Simulation summary

Calculations on a zirconium atom occupying a lanthanum lattice site in LaCoIn5 (P4/mmm) (1 in 4) with vdW-DF-cx (remark: doubtful: it includes the strain energy of another functional's geometry) yield a substitution energy of 1.16 eV.

With PET-OMat-S (machine-learned potential), we obtain for As substituting for P (next to 3 Mo and 3 Ta) in TaNbMo4P6 (P-6m2) (1 in 18) a substitution energy of 0.92 eV.

Calculations on a tin atom occupying a gallium lattice site (site 2 of 3) in Sr2Rh3PtGa4 (P-4m2) (1 in 16) with DFT (PBEsol) yield a substitution energy of 0.20 eV.

With r2SCAN+SOC, we obtain for a nitrogen atom occupying a carbon lattice site in Hf2CSb (R-3m) (1 in 7) (remark: doubtful: it includes the strain energy of another functional's geometry) a substitution energy of -1.00 eV.

With BEEF-vdW, we obtain for a phosphorus atom occupying a sulfur lattice site (next to 2 Hf and 1 Sb) in a sheet of HfSbS4 (1 in 24) (remark: doubtful: it includes the strain energy of another functional's geometry) a substitution energy of 2.20 eV.

Calculations on a platinum atom occupying an iron lattice site in ZrTiFe2Ir2Al2 (P-4m2) (1 in 8) with PET-OMat-S (machine-learned potential) yield a substitution energy of -0.92 eV.

With DFT (LDA), we obtain for Sn substituting for As in Sc4PAsSb2 (P2/m) (1 in 4) (remark: doubtful: it includes the strain energy of another functional's geometry) a substitution energy of 2.29 eV.

With PET-OMAD-S (machine-learned potential), we obtain for a niobium atom occupying a scandium lattice site in ScZrRuIr (F-43m) (1 in 8) a substitution energy of 1.41 eV.

Calculations on an yttrium atom occupying a barium lattice site (site 3 of 4) in Ba7In3O2 (P2/m) (1 in 14) with vdW-DF-C09 (remark: doubtful: it includes the strain energy of another functional's geometry) yield a substitution energy of -0.21 eV.

Calculations on B substituting for N in AgNCO (R-3) (1 in 12) with PET-OMat-S (machine-learned potential) yield a substitution energy of 0.00 eV.

With SevenNet-0 (machine-learned potential), we obtain for Si substituting for Al in Rb2LiAlF6 (P-3m1) (1 in 6) a substitution energy of 1.94 eV.

Calculations on Fe substituting for Co in LaCo2 (Fd-3m) (1 in 16) with DFT (r2SCAN) (remark: doubtful: it includes the strain energy of another functional's geometry) yield a substitution energy of 0.18 eV.